r²SCAN+rVV10 gives Gd1 In3 in Pm3̄m a cohesive energy of 3.60 eV per atom.
r²SCAN+rVV10 predicts that Heusler Ni₂ZrAl has a formation energy of -0.60 eV/atom.
QSGW gives Na2 S6 Sn2 Zn1 in Fdd2 (on the r2SCAN+rVV10 structure) a calculated least direct gap of 4.01 eV. In experiments on it, the band gap is 2.71 eV (orthorhombic).
optB88-vdW predicts that zinc-blende copper(I) chloride has an isotropic shear modulus of 7.77 GPa, an isotropic Young's modulus of 22.2 GPa, an isotropic Poisson's ratio of 0.429, an elastic constant C11 of 58.3 GPa, an elastic constant C12 of 49.1 GPa and an elastic constant C13 of 49.1 GPa. Experiment gives it a shear modulus of 8.9 GPa, a Young's modulus of 24.8 GPa, a Poisson's ratio of 0.396 (zincblende, Hill average from single-crystal stiffnesses, ultrasonic pulse), a C11 of 45.4 GPa (sphalerite) and a C12 of 36.3 GPa (cubic, single crystal, 298 K).
LDA predicts that CaC2-type strontium carbide has a lattice constant a of 3.992 Å and a lattice constant c of 6.684 Å. Measurements on it find a = 4.11, c = 6.68 Å (tetragonal).
HSE06+D3 gives spinel cadmium chromite in Fd3̄m (remark: the highest polar mode's) a TO phonon at Γ of 621 cm⁻¹.
AM05 gives wurtzite BeO in P63mc a bulk modulus of 213 GPa. In experiments on it, the bulk modulus is 240 GPa.
r²SCANh predicts that β-silver molybdate (remark: of the electrons alone, at long wavelengths) has a refractive index of 2.10 and a birefringence of 0.000.